Calculated properties

HSE06-D3(BJ)//r²SCAN+rVV10 gives the reaction O-H* + InMe3 → O-InMe2* + CH4 (InMe3 = trimethylindium) at a full inhibitor layer of aniline (bound by aniline + OH* → C6H6N* + H2O; 4.2 per nm²) on amorphous HfO2 with 6.7 OH per nm² (1.19 nm² cell) (remark: not checked against measurements; one patch of a glass that a learned potential made) a ΔE‡ relative to the separated reactants of 0.90 eV, a reaction barrier from the adsorbed state of 1.59 eV, an ETS(inhibited) − ETS(uninhibited), each at its best site of 1.74 eV, a reaction energy to the adsorbed products, relative to the separated reactants of -0.89 eV and a ΔE, separated reactants → separated products of -1.50 eV.